Task: estimate the DFT-PBEsol result for ZnAsTe in Pmn21.
Answer: energy of formation 0.0 eV per atom

As measured, CaO (NaCl type, Fm-3m) has a formation enthalpy of -635.5 kJ/mol, or -3.293 eV/atom.
Q: What does DFT-PBEsol give for CaO (calcium oxide) in Pm-3m?
A: The energy of formation is -2.6 eV per atom.

In experiments on Ca2Al2O5 (phase not stated), the formation enthalpy is -704 kcal/mol (298 K).
Q: What does LAK give for Ca2Al2O5 (dicalcium aluminate) in Fmmm (remark: doubtful: it includes the strain energy of another functional's geometry)?
A: The energy of formation is -3.3 eV per atom.

Task: estimate the SevenNet-0 (machine-learned potential) result for Ca4Au4BiSb3 in P-43m.
Answer: energy of formation -0.8 eV per atom

Q: What does PBEsol+D3(BJ) give for Ga2PSb in Cm?
A: The energy of formation is -0.2 eV per atom.

Q: What does PET-OMAD-S+D3(BJ) (machine-learned potential) give for Ag3AuS2 in R32?
A: The energy of formation is 0.0 eV per atom.

Q: What does DFT-r2SCAN give for ZnInAlTe4 in I-4?
A: The energy of formation is -0.5 eV per atom.

Q: What does SevenNet-0 (machine-learned potential) give for BaGd2O3 in C2/m?
A: The energy of formation is -2.7 eV per atom.

Task: estimate the DFT-PBEsol result for MgCd6SeTe6 in R3m.
Answer: energy of formation -0.5 eV per atom

Task: estimate the PET-MAD-S 1.6+D3(BJ) (machine-learned potential) result for InGa4P5 in R3m.
Answer: energy of formation -0.5 eV per atom

Task: estimate the rVV10 result for Hf2ZrTaSe2Te6 in P1.
Answer: energy of formation -0.8 eV per atom

Q: What does optPBE-vdW give for Rb2CrH5 in P4/mmm (remark: not the ground state)?
A: The energy of formation is -0.1 eV per atom.

Task: estimate the DFT-r2SCAN result for SrPt6B2 in P6/mmm.
Answer: energy of formation -0.6 eV per atom

Q: What does optB88-vdW give for LaBiIn2O6 in Imm2?
A: The energy of formation is -2.1 eV per atom.

Q: What does MACE-MPA-0 (machine-learned potential) give for Mo3Cr in Immm?
A: The energy of formation is 0.1 eV per atom.

Q: What does DFT-r2SCAN give for Na2AgAsTe4 in I-4?
A: The energy of formation is -0.4 eV per atom.

Q: What does DFT (LDA) give for AgBaF3 in Pm-3m (remark: doubtful: it includes the strain energy of another functional's geometry)?
A: The energy of formation is -2.5 eV per atom.

Task: estimate the optB86b-vdW result for Ni4GaGe3 in Im-3m.
Answer: energy of formation -0.2 eV per atom

Task: estimate the DFT-HSE06 result for RuIr5 in Cmmm.
Answer: energy of formation 0.0 eV per atom

Q: What does DFT-HSE06 give for CaPd2As2P2 in Immm?
A: The energy of formation is -0.5 eV per atom.

Task: estimate the DFT (LDA) result for Nb7Ge in Pm-3 (remark: doubtful: it includes the strain energy of another functional's geometry).
Answer: energy of formation -0.2 eV per atom

Task: estimate the vdW-DF2 result for HgInI in F-43m.
Answer: energy of formation -0.5 eV per atom

Task: estimate the PET-OMat-S (machine-learned potential) result for Ca2LaTaSe6 in R-3.
Answer: energy of formation -1.4 eV per atom

Measurements on KN3 (I4/mcm) find a formation enthalpy of -1.4 kJ/mol (298 K).
Q: What does PET-OMat-S+D3(BJ) (machine-learned potential) give for KN3 in R-3m?
A: The energy of formation is -0.3 eV per atom.